Calculated properties

crystal & symmetry & system & method & result \\
\hline
BSeS & P-1, no. 2 & neutral point defect Va(Se), supercell size: 36 atoms & r2SCAN+D3(BJ)-ATM & calculated largest spacing between adjacent energy levels near the Fermi level 2.074 eV; calculated ε(lowest unoccupied) − ε(highest occupied) 2.074 eV \\
MoCoP & Pnma, no. 62 & neutral point defect Va(Mo), 24-atom supercell, referenced to the pure elements & GGA-PBEsol & E_form 1.25 eV \\